formula & space group & case & method & remark & result \\
\hline
GaNbP$_{2}$I$_{2}$ & #10 & - & PBE+D3(BJ) & - & energy of formation -0.17 eV/atom \\
Mg$_{2}$PI & #160 & - & PBE+D3(BJ) & doubtful & static permittivity 9.5 \\
TlAl2CSb & P4mm & - & rev-vdW-DF2 & - & lowest optical phonon at the zone centre (negative if imaginary) 39.74 cm⁻¹ \\
Li$_{3}$AsO$_{4}$ & #31 & +2.4% strain applied along the [001] axis & SCAN & - & hole mass (harmonic mean over directions) 2.969 m_e \\